PET-OMAD-S (machine-learned potential) run on C4 Si1 Ta2 Ti1 (space group P3m1) finished: formation energy = 0.0 eV/atom